{"compound": "Hf2TiN", "space_group": "Immm", "method": "PET-MAD-S 1.6 (machine-learned potential)", "bulk modulus [GPa]": 145}
{"compound": "Pd8Al", "space_group": "I4/mmm", "method": "DFT (PBEsol)", "lowest optical phonon at the zone centre (negative if imaginary) [cm⁻¹]": 111.9}